DFT results

MgHfO3 (R3c), (11-26) surface by r2SCAN meta-GGA → surface energy 1.9 J/m²
hexagonal HgMoTe2 (P63/mmc, hexagonal) by r2SCAN+rVV10 → bulk modulus 34 GPa
orthorhombic MgSnSe3 (Fddd, orthorhombic) by r2SCAN+rVV10 → net moment 0.0 μB per atom
orthorhombic tin tungstate (Pnma, orthorhombic) by HSE06 hybrid DFT → calculated least direct gap 4.00 eV, calculated band gap with spin-orbit coupling 3.92 eV [experiment: SnWO4 (β, cubic, P213): band gap 2.6 eV]
tetragonal GaZr4Sn3Te2Se2 (P-42m, tetragonal) by r2SCAN meta-GGA → net moment 0.0 μB per atom
orthorhombic Rb2BeSe2 (Ibam, orthorhombic) by r2SCAN+rVV10 → density 3.89 g/cm³, energy above competing phases -42 meV/atom, cohesive energy 3.42 eV/atom
orthorhombic NiTlBi2 (Pnma, orthorhombic), (0 0 1) facet, treated as non-magnetic by r2SCAN meta-GGA → work function 3.9 eV
orthorhombic cesium tellurate (Pnma, orthorhombic), (0 1 3) facet by r2SCAN+rVV10 → surface energy 0.3 J/m²